DFT results

Calculations on CuPuBr6 (C2/m) with r2SCAN+rVV10 yield a magnetic moment per atom of 0.38 μB/atom.
Calculations on Co2LaSi (R-3m, No. 166) with r2SCAN meta-GGA yield a magnetic moment per atom of 0.00 μB/atom.
Calculations on Ce2S6TiTl2 (C2/m, No. 12) with r2SCAN+rVV10 yield a magnetic moment per atom of 0.00 μB/atom.
Calculations on FeRu4Ti3 (P4/mmm, No. 123) with r2SCAN meta-GGA yield a magnetic moment per atom of 0.55 μB/atom.
Calculations on CaFeRh (Imma, No. 74) with r2SCAN meta-GGA yield a magnetic moment per atom of 0.00 μB/atom.
With r2SCAN meta-GGA, we obtain for La2Si (C2/m) a magnetic moment per atom of 0.00 μB/atom.
With r2SCAN+U, we obtain for CaMn2F10 (C2) a magnetic moment per atom of 0.00 μB/atom.
With r2SCAN+rVV10, we obtain for Y5GaBi2 (Pbam) a magnetic moment per atom of 0.38 μB/atom.
With r2SCAN+rVV10, we obtain for Ce3LaSe4 (Cmmm, No. 65) a magnetic moment per atom of 0.00 μB/atom.
With r2SCAN meta-GGA, we obtain for PtAuF6 (C2/c) a magnetic moment per atom of 0.12 μB/atom.
With r2SCAN meta-GGA, we obtain for RbNa2NiO2 (I4/mmm) a magnetic moment per atom of 0.00 μB/atom.
Calculations on GaY3Zn2 (P4/mmm, No. 123) with r2SCAN meta-GGA yield a magnetic moment per atom of 0.00 μB/atom.